A neutral vacancy on the Pt sublattice (v_Pt) in triclinic Pt2S4Te2V (space group #2) (vs. pure elements, 36 atoms/cell) was studied in HSE06+D3(BJ) (remark: doubtful: it includes the strain energy of another functional's geometry), where its formation energy E_f equals 4.6 eV. Within MACE-MPA-0 (machine-learned potential), neutral interstitial H (H_i) in tetragonal ordered Ge0.5Si0.5O2 (space group #109) (vs. pure elements, 48 atoms/cell) is found to have a formation energy E_f of 0.5 eV.